[PBEsol on r2SCAN+rVV10 geometries] a shorted capacitor of polar (Pca21) Hf0.5Zr0.5O2 (111) between Ir(111) electrodes, 6 cation planes thick, ordered alloy, fcc Ir strained to fit the film, abrupt single-domain model, polarization counted from cubic fluorite, polarized from bottom to top, with one O vacancy just above cation plane 4 from the bottom (by its place in the cubic fluorite), on a site that is threefold in the bulk, one per 45 Å², neutral cell (remark: not checked against measurements; includes a local reversal of the film's polarization; the defect may be spread over several sites; includes a change in the film far from the defect; includes a slide or shear of the stack): vacancy formation energy E_f (O2 reference at 0 K, no correction) = 3.74 eV